Simulation summary

formula, space group, system, method, remark, result
AgTeF6, Fm-3m, "(110) surface, 9.1 Å film", HSE06, -, D(E) averaged from about 0.2 eV below to about 0.2 eV above EF 0.173 states/eV per atom
Co3CuAl2, P4mm, -, r2SCAN, -, D(E) averaged from about 0.2 eV below to about 0.2 eV above EF 0.682 states/eV per atom; spin polarization near the Fermi level -46.79 %; maximum spin magnetic moment on a single atom 1.737 μ_B
CoAu2AgIn (11-20), P3m1, 6.5 Å thin film, HISS, -, D(E) averaged from about 0.2 eV below to about 0.2 eV above EF 0.289 states/eV per atom; spin polarization near the Fermi level -0.94 %; maximum spin magnetic moment on a single atom 2.007 μ_B
Sr2PdAg, P4/mmm, "(110) surface, 5.3 Å film", HISS, doubtful, D(E) averaged from about 0.2 eV below to about 0.2 eV above EF 0.420 states/eV per atom
VPtGa, I4mm, -, r2SCAN+SOC, -, D(E) averaged from about 0.2 eV below to about 0.2 eV above EF 0.749 states/eV per atom; average vF 2.437 10⁵ m/s
Ba3Ga2Ge2, Immm, "(010) surface, 10.0 Å film", PBEsol, -, D(E) averaged from about 0.2 eV below to about 0.2 eV above EF 0.673 states/eV per atom
La3CoGa3Ge2 (10-10), P-62m, 18.6 Å thin film, PBEsol, -, D(E) averaged from about 0.2 eV below to about 0.2 eV above EF 0.526 states/eV per atom; maximum spin magnetic moment on a single atom 0.000 μ_B; spin polarization near the Fermi level 3.48 %
Rh3Ga2Al2, R-3m, -, LDA, -, D(E) averaged from about 0.2 eV below to about 0.2 eV above EF 0.479 states/eV per atom
Zr4CN3, P4/mmm, -, HSE06, -, D(E) averaged from about 0.2 eV below to about 0.2 eV above EF 0.255 states/eV per atom
LaAu2Ag2, I4/mmm, "(100) surface, 6.0 Å film", LDA, -, D(E) averaged from about 0.2 eV below to about 0.2 eV above EF 0.538 states/eV per atom
YRhPdIn, F-43m, "(110) surface, 9.4 Å film", MGGAC, -, D(E) averaged from about 0.2 eV below to about 0.2 eV above EF 0.527 states/eV per atom
Ra2AuO3 (1 0 0), Immm, 7.7 Å thin film, PBEsol, -, D(E) averaged from about 0.2 eV below to about 0.2 eV above EF 0.216 states/eV per atom